First-principles data

At the r²SCAN level, ZrCuSiAs (P4/nmm) shows a crystallographic density D_x of 6.63 g/cm^3, an energy above the convex hull of competing phases of 13 meV/atom, an atomization energy per atom of 4.95 eV/atom and a Fermi-level density of states of 0.15 per eV per atom. According to r²SCAN, Zr5N4 (Cmmm) has a crystallographic density D_x of 7.05 g/cm^3, an energy above the convex hull of competing phases of 41 meV/atom, an atomization energy per atom of 7.01 eV/atom and a Fermi-level density of states of 0.57 per eV per atom.